First-principles data

Task: estimate the DFT-PBEsol result for t-phase (P42/nmc) HfO$_{2}$ with Al and Si dopants on 6.25% and 3.12% of the cation sites and compensating vacancies on 1.56% of the O sublattice (stress-free, Hf$_{29}$Al$_{2}$SiO$_{63}$ SQS supercell, one configuration) (remark: not checked against measurements; the tetragonal cell is distorted, and is tetragonal only on average).
Answer: ⟨ε$_{∞}$⟩ 4.95

Task: estimate the DFT (r2SCAN) result for polar orthorhombic (Pca21) HfO$_{2}$ with Yb on 6.25% of the cation sites and compensating vacancies on 1.56% of the O sites (stress-free, Hf$_{30}$Yb$_{2}$O$_{63}$ SQS supercell, one configuration) (remark: not checked against measurements).
Answer: ⟨ε$_{∞}$⟩ 4.64

Task: estimate the hybrid DFT (HSE06) result for polar orthorhombic (Pca21) ZrO$_{2}$ with Sr on 9.38% of the cation sites and compensating vacancies on 4.69% of the O sites (stress-free, Zr$_{29}$Sr$_{3}$O$_{61}$ SQS supercell, one configuration) (remark: not checked against measurements; the polar phase is strongly distorted).
Answer: ⟨ε$_{∞}$⟩ 4.47

Q: What does DFT-PBEsol give for tetragonal P42/nmc HfO$_{2}$ with Dy substituting 6.25% of the cation sites and charge-compensating vacancies on 1.56% of the O sites (stress-free, Hf$_{30}$Dy$_{2}$O$_{63}$ SQS supercell, one configuration) (remark: not checked against measurements)?
A: The ⟨ε$_{∞}$⟩ is 5.13.

Q: What does DFT (LDA) give for polar o-ZrO$_{2}$ co-doped on the cation sublattice with Sc (6.25%) and V (6.25%) (stress-free, Zr$_{28}$Sc$_{2}$V$_{2}$O$_{64}$ SQS supercell, one configuration) (remark: not checked against measurements)?
A: The ⟨ε$_{∞}$⟩ is 5.75.

Task: estimate the r²SCAN+rVV10 result for ZrO$_{2}$ with the tetragonal P42/nmc structure (epitaxially strained to the (011) plane of the polar phase at -1% biaxial strain, in its own lowest-energy orientation) (remark: not checked against measurements).
Answer: ⟨ε$_{∞}$⟩ 5.10

Task: estimate the DFT (LDA) result for polar orthorhombic (Pca21) HfO$_{2}$ with Eu on 12.5% of the cation sites and compensating vacancies on 3.12% of the O sites (stress-free, Hf$_{28}$Eu$_{4}$O$_{62}$ SQS supercell, one configuration) (remark: not checked against measurements).
Answer: ⟨ε$_{∞}$⟩ 5.03

Task: estimate the DFT (LDA) result for t-phase (P42/nmc) Hf$_{0.5}$Zr$_{0.5}$O$_{2}$ with Gd and Ce dopants on 6.25% and 3.12% of the cation sites and compensating vacancies on 1.56% of the O sublattice (stress-free, Zr$_{15}$Hf$_{14}$Gd$_{2}$CeO$_{63}$ SQS supercell, one configuration) (remark: not checked against measurements).
Answer: ⟨ε$_{∞}$⟩ 5.43